crystal & case & functional & result \\
\hline
tetragonal ZrO2:Ca,Mo (P42/nmc, 6.25% Ca and 6.25% Mo relative to all cations) & 0 GPa, Zr28Ca2Mo2O64 quasirandom supercell, single configuration & r²SCAN+rVV10 & average QTAIM atomic charge of Ca 1.60 e; average QTAIM atomic charge of Zr 2.70 e; average QTAIM atomic charge of Mo 2.82 e; average QTAIM atomic charge of O -1.32 e \\
non-polar o-HfO2 (Pbcn) containing Ca on 3.12% of the cation sites, charge-balancing vacancies on 1.56% of the O sites and excess uncompensated vacancies on 3.12% of the O sites & 0 GPa, Hf31CaO61 quasirandom supercell, single configuration & r²SCAN+rVV10 & average QTAIM atomic charge of Ca 1.58 e; average QTAIM atomic charge of Hf 2.65 e; average QTAIM atomic charge of O -1.37 e \\